First-principles data

According to transition-state theory on HSE06-D3(BJ)//r2SCAN+rVV10 with a CCSD(T) cluster correction, the reaction SiH3Cl(g) → SiH3* + Cl* (dissociative adsorption) at two bonded surface atoms (bare Si and bare Si) on otherwise H-covered Si(110) (1.25 nm² cell) (remark: r2SCAN+rVV10 missed its lab check on barriers) has a common logarithm of the barrier-crossing frequency per free site, in s⁻¹, from the gas at 1 Torr and 400 °C of 2.4, a common logarithm of the barrier-crossing frequency per free site, in s⁻¹, from the gas at 1 Torr and 600 °C of 2.3, a common logarithm of the barrier-crossing frequency per free site, in s⁻¹, from the gas at 1 Torr and 800 °C of 2.2, a common logarithm of the barrier-crossing frequency per free site, in s⁻¹, from the gas at 1 Torr and 1000 °C of 2.2, a log10 of the rate constant in s⁻¹ from the adsorbed state at 400 °C of 10.2 and a log10 of the rate constant in s⁻¹ from the adsorbed state at 600 °C of 10.6.
According to transition-state theory on RPBE//r2SCAN+rVV10, the etch step (*O)3SiH + H2O(g) → (*O)3Si(OH) + H2(g) (H2O replacing H) on α-cristobalite SiO2(101) with 4.9 Si-H per nm² (1.63 nm² surface cell) (remark: r2SCAN+rVV10 missed its lab check on barriers) has a log10 of the elementary-step rate per free surface site in s⁻¹ from the gas at p = 1 Torr and T = 25 °C of -26.6, a log10 of the elementary-step rate per free surface site in s⁻¹ from the gas at p = 1 Torr and T = 250 °C of -14.3 and a log10 of the elementary-step rate per free surface site in s⁻¹ from the gas at p = 1 Torr and T = 600 °C of -7.6.